First-principles data

- Sr3CaAg4 (space group P4/mmm): HSE06 density of states within about 0.4 eV of the Fermi level 0.633 states/eV per atom
- Au1 N1 Pt1 Sr2 (space group P4/mmm), neutral interstitial Au, 30-atom cell: HSE06 density of states within about 0.4 eV of the Fermi level 0.344 states/eV per atom
- Ca2 Sr5 (space group C2/m): HSE06 density of states within about 0.4 eV of the Fermi level 0.996 states/eV per atom
- Pt1 Se1 Te1 (space group P-3m1): r2SCAN+D3(BJ) density of states within about 0.4 eV of the Fermi level 0.329 states/eV per atom
- L12 NbRu3, Pb incorporated on the Nb sublattice, 1 in 8: HSE06 density of states within about 0.4 eV of the Fermi level 0.853 states/eV per atom
- Pd6 Si4 Zr1 (space group P-6m2), Zn incorporated on the Pd sublattice (4-fold site), 1 in 18: HSE06 density of states within about 0.4 eV of the Fermi level 0.282 states/eV per atom
- rock-salt NbC (space group Fm-3m): WC density of states within about 0.4 eV of the Fermi level 0.373 states/eV per atom
- C4 Ti5 V3 (space group Cm), neutral Ti vacancy (site 4 of 5), 36-atom cell: optB88-vdW density of states within about 0.4 eV of the Fermi level 0.818 states/eV per atom
- C1 Si11 (space group P3m1), As incorporated on the Si sublattice (site 4 of 11), 9.09% As: PBEsol density of states within about 0.4 eV of the Fermi level 0.274 states/eV per atom
- Cu3Au-type Pt3In, vanadium incorporated on the In sublattice, 1 in 8: optB88-vdW density of states within about 0.4 eV of the Fermi level 0.641 states/eV per atom
- Mg2 Pd1 Pt1 (space group Cmmm), neutral Pd-on-Pt antisite defect, 32-atom cell: r2SCAN+SOC density of states within about 0.4 eV of the Fermi level 0.238 states/eV per atom
- Ba1 K1 O6 Ta2 (space group I4/mmm), C incorporated on the O sublattice, 1 in 18: HSE06 density of states within about 0.4 eV of the Fermi level 0.100 states/eV per atom
- CaNi4Au8 (space group C2/m), neutral Ca-on-Ni antisite, 26-atom cell: HSE06 density of states within about 0.4 eV of the Fermi level 0.367 states/eV per atom
- Au2Cu13 (space group P-1), Li substituting for Au, 1 in 4: PBEsol density of states within about 0.4 eV of the Fermi level 0.297 states/eV per atom
- Ti2Se3 (space group P-31c), neutral Ti vacancy (site 1 of 3), 40-atom cell: PBEsol density of states within about 0.4 eV of the Fermi level 0.569 states/eV per atom
- Co8Ge (space group I4/mmm), neutral Co vacancy (next to 10 Co and 2 Ge), 27-atom cell: r2SCAN+rVV10 density of states within about 0.4 eV of the Fermi level 0.757 states/eV per atom, spin polarisation near the Fermi level -61.61 %, net spin moment of the cell 40.94 μB, largest spin moment on one atom 1.936 μB
- Al11 Ru1 Y1 (space group C2/m), Lu incorporated on the Y sublattice, 1 in 4: r2SCAN+SOC density of states within about 0.4 eV of the Fermi level 0.389 states/eV per atom
- Al7 Ba2 Zn1 (space group P-4m2): optPBE-vdW density of states within about 0.4 eV of the Fermi level 0.311 states/eV per atom
- Mg1 Ni1 Si1 (space group I4/mmm), neutral Si-on-Mg antisite defect, 30-atom cell: HSE06 density of states within about 0.4 eV of the Fermi level 0.299 states/eV per atom
- Ag1 Au1 Zr2 (space group P4/mmm): r2SCAN+SOC density of states within about 0.4 eV of the Fermi level 1.022 states/eV per atom
- Ge4 Hf2 Mo3 (space group P21/c), As incorporated on the Ge sublattice (next to 1 Ge, 3 Hf and 5 Mo), 1 in 16: PBEsol density of states within about 0.4 eV of the Fermi level 0.627 states/eV per atom
- CaNiGa6 (space group P4/mmm), neutral Ga vacancy (9-fold site), 32-atom cell: LDA density of states within about 0.4 eV of the Fermi level 0.320 states/eV per atom
- C1 Ga1 Lu1 (space group P21/m): r2SCAN+SOC density of states within about 0.4 eV of the Fermi level 0.114 states/eV per atom
- Sc8 Ta1 (space group I4/mmm), neutral Sc vacancy (next to 11 Sc and 1 Ta), 27-atom cell: r2SCAN density of states within about 0.4 eV of the Fermi level 1.408 states/eV per atom